* Ba2NbSnO6 in Fm-3m, at 6 GPa: DFT (PBEsol) atomic volume 13 A^3/atom
* CaScGaC₂ in P4̄m2: SevenNet-0 (machine-learned potential) atomic volume 16 A^3/atom
* Ru₂PtNi in P4mm, -2.4% biaxial strain in the (001) plane: DFT (PBE) atomic volume 13 A^3/atom
* CaGa₆ in Pm3̄m: MACE-MPA-0 (machine-learned potential) atomic volume 31 A^3/atom